First-principles data

rev-vdW-DF2//r2SCAN+rVV10 gives the reaction O-H* + HfCp2Cl2 → O-Hf(C5H5)Cl2* + CpH (HfCp2Cl2 = dichlorobis(cyclopentadienyl)hafnium) at a full inhibitor layer of acetic acid (bound by AcOH + OH* → C2H3O2* + H2O; 6.7 per nm²), less one molecule per cell, on amorphous HfO2 with 6.7 OH per nm² (1.19 nm² cell) (remark: not checked against measurements; a surface atom is drawn up, over an unknown barrier; one patch of a glass that a learned potential made) a ΔE$_{r}$ for forming the adsorbed products from the non-interacting reactants of -0.76 eV and an overall energy change of reaction from isolated reactants to isolated products of -0.38 eV. HSE06 on r2SCAN geometries predicts that an In atom (neighbours O at 2.10, 2.11, 2.12, 2.15 and 2.22 Å; nearest metal In at 3.16 Å; 2.55 Å from the defect) at an O vacancy (charge +1; the missing O was bonded to 4 In; nearest metals In at 2.0 Å, In at 2.3 Å, In at 2.6 Å, In at 3.4 Å and In at 3.9 Å) in amorphous In-Ga mixed oxide with a molar In-to-Ga ratio of 3:1 (remark: a learned potential made the glass; it may ionize in a larger cell; this form is never the stable one in HSE06) has a local s spin magnetization inside the PAW sphere of 0.009 electrons, a p-projected spin density integrated over the atomic PAW sphere of 0.007 electrons and a n$_{d}$↑ − n$_{d}$↓ in the atom's PAW sphere of 0.004 electrons. harmonic transition-state theory on rev-vdW-DF2 gives the surface reaction MoH$_{2}$* + H* → MoH* + H$_{2}$* on the Si-terminated (112) surface of tetragonal MoSi$_{2}$ (remark: this method missed its lab check on barriers; probably too high; only an estimate, as no saddle converged) a log10 of the forward rate constant in s⁻¹ at 200 °C, per site at unit coverages of 5.9, a log10 of the forward rate constant in s⁻¹ at 300 °C, per site at unit coverages of 7.8, a log10 of the forward rate constant in s⁻¹ at 400 °C, per site at unit coverages of 9.1 and a lg(k$_{rev}$/s⁻¹) at 300 °C, site-normalised, unit coverages of 12.4. transition-state theory on r2SCAN+rVV10 predicts that the reaction O-H* + Si2H6 → O-SiH3* + SiH4 on amorphous Si2N2O with 1.7 NH2, 3.4 OH and 3.4 NH per nm² (1.18 nm² cell, gas at 10 Pa) (remark: this method missed its lab check on sticking probabilities; its edge-sharing tetrahedra may be unusually reactive; one patch of a glass that a learned potential made; the slab has a lower form; with estimated vibrations) has a log10 of the first-order pre-exponential factor for reaction of the adsorbed species in s⁻¹ at 250 °C of 11.5 and a lg(k/s⁻¹) for the reaction starting from the adsorbed state, 250 °C of -3.7. PBE0-D3(BJ)//ωB97X-D3(BJ) predicts that the gas-phase dissociation MeCN → CN + CH3 (parent molecule: acetonitrile) (remark: not checked against measurements) has a BDE at 0 K of 5.41 eV. DFT-r2SCAN gives an interstitial Cl atom in Al$_{2}$Au (space group Fm$\bar{3}$m) (ground-state configuration, 4 Al and 1 Au around Cl, matrix Au forced out of lattice positions) a Cl Bader charge of -1.07 e and a Cl Bader volume of 25.2 Å³. DFT-HSE06 predicts that Nd-doped wurtzite AlN with Nd on 33.3% of cation sites (zero stress, single Al$_{32}$Nd$_{16}$N$_{48}$ SQS, monodomain state) (remark: not checked against measurements) has an elastic tensor component C$_{11}$ of 220 GPa, an elastic tensor component C$_{12}$ of 114 GPa, an elastic tensor component C$_{13}$ of 108 GPa, an elastic tensor component C$_{33}$ of 234 GPa and an elastic tensor component C$_{44}$ of 55 GPa. RPBE//rev-vdW-DF2 predicts that CH$_{3}$CNCH on Ir(111) (remark: the same calculation in rev-vdW-DF2 missed its lab check) has a formation energy relative to CH$_{4}$(g), NH$_{3}$(g) and H$_{2}$(g) of 4.44 eV. harmonic transition-state theory on optB88-vdW//rev-vdW-DF2 predicts that the elementary step CCHCHCHC(C)CHC* + O* → CCHC(C)CHCHCC* + OH* on Ru(0001) (remark: the same calculation in rev-vdW-DF2 missed its lab check on barriers) has a log10 of the forward rate constant in s⁻¹ at 200 °C, per site at unit coverages of -6.5, a log10 of the forward rate constant in s⁻¹ at 300 °C, per site at unit coverages of -3.0, a log10 of the forward rate constant in s⁻¹ at 400 °C, per site at unit coverages of -0.5 and a lg(k$_{rev}$/s⁻¹) at 300 °C, site-normalised, unit coverages of 6.2. DFT-PBEsol gives random substitution of silicon by phosphorus in CoSi$_{2}$ (space group Fm$\bar{3}$m) (5.8 defects per 100 lattice sites, i.e. 9% of the Si sublattice) a d$_{min}$(P–P) of 2.71 Å, a d$_{min}$(P–Co) of 2.21 Å, a d$_{min}$(P–Si) of 2.59 Å, a d$_{min}$(Co–Co) of 3.48 Å, a d$_{min}$(Co–Si) of 2.24 Å and a d$_{min}$(Si–Si) of 2.58 Å. DFT-r2SCAN gives the Al-terminated θ-CuAl2(110) / 4 atomic planes of Mo2N (fcc metal with ordered N in half of its octahedral holes)(001) / Al-terminated θ-CuAl2(110) junction (listed from the bottom up, matched at 5:6:5 surface cells, strained by up to 3.2%, each crystal's close-packed rows turned from the last one's by 16° then 16°) (remark: this method missed its lab check; an idealized interface; a lower structure may exist) a work of adhesion of the top CuAl$_{2}$ on Mo$_{2}$N of 2.10 J m-2. r2SCAN+rVV10//rev-vdW-DF2 predicts that the reaction CH3CH2CH2* → CH3CHCH2* + H* on Si-terminated C49-TiSi2(021) (axes a < c < b) (remark: the same calculation in rev-vdW-DF2 missed its lab check) has an intrinsic activation energy of the surface step, from the adsorbed reactant of 1.62 eV.